First-principles data

Compound, Symmetry, Case, Method, Remark, Result, experiment
trigonal SrRhO6I, P312, "(11-20) slab, 10.4 Å film", r2SCAN+rVV10, -, electron affinity 4.7 eV, -
monoclinic Ga3AlN3P, Pm, "Zn dopant on a Ga site (site 1 of 3), 1 in 12", PBEsol, -, substitution energy E_sub 0.6 eV, -
tetragonal Ta4FePt, P4/mcc, -, r2SCAN, -, density of electronic states g(E) within roughly 0.4 eV on either side of the Fermi level 0.865 states/eV per atom, -
trigonal HfZr3P4, P3m1, "neutral interstitial P, 32-atom cell, from the pure elements", PET-OMAD-S (machine-learned potential), -, E_f 2.3 eV, -
monoclinic LaTl5S4, C2/m, "(110) slab, 8.1 Å film", HISS, doubtful: it includes the strain energy of another functional's geometry, surface energy per unit area 0.4 J/m2, -
Pt2CuAl, I4/mmm, -, r2SCAN, -, cell parameter a 4.006 Å; lattice parameter c 6.858 Å, -
tetragonal Zr2MoSi2, P4/mbm, "Ga dopant on a Si site, 1 in 12", PBEsol, -, density of electronic states g(E) within roughly 0.4 eV on either side of the Fermi level 0.402 states/eV per atom, -
rhombohedral YScN2, R-3m, "neutral Y vacancy, 28-atom cell, from the pure elements", r2SCAN+rVV10, -, E_f 9.2 eV, -
LaScP, I4/mmm, "(100) surface, 4.2 Å film", PBEsol, -, calculated band-gap energy 0.0 eV, -
cubic Co, Fm-3m, "(111) slab, 8.0 Å film", r2SCAN, -, magnetic moment per atom 1.8 μ_B/atom, -
LuBiO4, P2/c, -, HISS, -, "calculated direct gap E_g,dir 2.878 eV", -
TaCuZn2, P4/mmm, "(110) surface, 7.9 Å film", MS1, doubtful: it includes the strain energy of another functional's geometry, surface energy per unit area 1.9 J/m2, -
rock-salt NpN, -, -, HSE03, -, max. atomic spin moment m_s 2.856 μB, ordered moment = 1.4 μB (for Np)
tetragonal NbPt6Ga, P4/mmm, -, LDA, -, density of electronic states g(E) within roughly 0.4 eV on either side of the Fermi level 0.479 states/eV per atom, -
rhombohedral SnZrCl6, R-3, "Cu dopant on a Sn site, 1 in 4", TASK, -, cell spin magnetic moment 0.997 μB; max. atomic spin moment m_s 0.575 μB, -
HfTa2Nb2, -, "(0001) surface slab, about 10 Å thick (on the ordered crystal's own axes), with Mo for the outermost Ta", LDA+SOC, -, density of electronic states g(E) within roughly 0.2 eV on either side of the Fermi level 1.224 states/eV per atom, -